Q: What does r2SCAN+rVV10 give for SiH3(NMe2) adsorbed on bare tetragonal W2N(001), of the β-Mo2N type (not dissociated, surface concentration 0.68E14 cm-2) (remark: partly dissociated, with a bond stretched by over 18%; the surface is metastable, as it has a lower form; at best metastable, as a reacted form is lower in r2SCAN+rVV10)?
A: The largest adsorption-induced change in C-N bond length is 0.034 angstrom.